Computed values

crystal & system & functional & remark & adsorption energy (negative if bound) [eV] \\
\hline
SiHMe3 adsorbed on amorphous HfO2 with 6.7 OH per nm² & coverage 0.84 per nm², intact & RPBE-D3//r2SCAN+rVV10 & not checked against measurements; one small patch, and a learned potential made the glass & -0.71 \\